## a-GeSe2, one HCl molecule, at one cell's bottleneck, in a ring of 10 Ge and 10 Se atoms, centred 2.49 Å from the nearest atom of the undisturbed glass, closest contact H to Se 2.03 Å
rev-vdW-DF2 on r²SCAN+rVV10 geometries results
remark: not checked against measurements; a learned potential made the glass
barrier to permeation (highest point of the easiest path through the glass, relative to the free gas): 0.13 eV
barrier to diffusion (highest point of the easiest path through the glass, relative to the lowest site): 0.59 eV